First-principles data

SiGeAs$_2$O (space group P2$_1$, no. 4) / DFT (PBE) (remark: doubtful: it includes the strain energy of another functional's geometry) / mixing enthalpy with respect to Cmc21 Si$_2$As$_2$O and Cmc21 Ge$_2$As$_2$O -9.107 meV atom⁻¹